Cd2Ag3 in Immm by TM => density of states N(E) averaged over approximately EF ± 0.2 eV 0.262 states/eV per atom
C1 Ge1 Si1 Sn1 in R3m by LDA => density of states N(E) averaged over approximately EF ± 0.2 eV 0.043 states/eV per atom
Ag5Li in Pmmm by r2SCAN => density of states N(E) averaged over approximately EF ± 0.2 eV 0.257 states/eV per atom
Cu1 Ta1 in P-6m2, at the lattice parameters of TaAl by HSE12s+SOC => density of states N(E) averaged over approximately EF ± 0.2 eV 0.540 states/eV per atom, mean carrier speed at the Fermi energy 4.863 10⁵ m/s
Ga3 Rh1 Sr1 in I4mm by LDA => density of states N(E) averaged over approximately EF ± 0.2 eV 0.510 states/eV per atom
Ag3 Al4 Cu1 in P4/mmm by TM => density of states N(E) averaged over approximately EF ± 0.2 eV 0.365 states/eV per atom
Ba1 Bi2 Hf1 in R-3m, (0001) plane strained biaxially by +2%, remaining dimensions unchanged by HSE06 => density of states N(E) averaged over approximately EF ± 0.2 eV 0.145 states/eV per atom, energy relative to the unstrained structure 8.628 meV atom⁻¹, average in-plane stress (tensile positive) 1.946 GPa
In6 Ir1 in P4/mmm, under biaxial strain of +1.5% in the (110) plane by LDA (remark: doubtful) => density of states N(E) averaged over approximately EF ± 0.2 eV 0.485 states/eV per atom